Calculated properties

Sn2HfSiO8 (space group Immm, #71), neutral O vacancy (next to 1 Si), 24-atom cell, from the pure elements | MACE-MPA-0+D3(BJ) (machine-learned potential) | formation energy: 4.22 eV
Al2Au4Sr3 (space group C2/m, #12), (0 1 0) facet, 9.1 Å film | DFT (LDA) | density of electronic states g(E) within roughly 0.2 eV on either side of the Fermi level: 0.472 states/eV per atom